When the reaction Sb(CH3)3(g) → Sb(CH3)2* + CH3* (dissociative adsorption) at the two atoms of one dimer (bare Ge and bare Ge) on otherwise H-passivated Ge(001)-2×1 surface (2.56 nm² cell) is calculated with RPBE//r2SCAN+rVV10 (remark: not checked against measurements), the adsorption energy before reaction, E(adsorbed) − E(separated) is -0.42 eV and the E(product, best site found) − E(separated reactants) is -1.09 eV.